Simulation summary

formula & space group & case & functional & remark & substitution energy [eV] \\
\hline
GeS$_2$ & P4$_2$/nmc, tetragonal & Se-on-S substitution (Se$_{\mathrm{S}}$), site fraction 1/16 & HSE06+D3(BJ) & - & 0.37 \\
cubic TaC & - & Mg-on-Ta substitution (Mg$_{\mathrm{Ta}}$), site fraction 1/16 & r2SCAN+SOC & doubtful & 1.51 \\